[PBE] GeSi6C7 (R3m): enthalpy of formation = -0.17 eV atom⁻¹
[r2SCAN] ordered LiBr0.5Cl0.5 (Fd-3m): enthalpy of formation = -1.96 eV atom⁻¹
[r2SCAN] K3TaNb2O9 (Amm2): enthalpy of formation = -2.87 eV atom⁻¹
[LDA] AlB3P4 (Imm2) (remark: doubtful: it includes the strain energy of another functional's geometry): enthalpy of formation = 0.26 eV atom⁻¹